Simulation summary

compound & system & functional & remark & mean surface-adsorbate C-W bond length [Å] & mean surface-adsorbate O-W bond length [Å] & mean net Bader charge of the largest adsorbed fragment per molecule [e] & Δμ per cell vs. the uninhibited surface (positive for positive end outward) [e Å] \\
\hline
bare W(110) & inhibitor layer of 2,2,6,6-tetramethyl-3,5-heptanedione (enol) (bound by Hthd → C11H19O2* + ½ H2), 1.48 nm² cell, 0.7 molecules per nm² & r2SCAN+rVV10 & this form may be reached only by further steps & 2.31 & 2.13 & -1.97 & 0.82 \\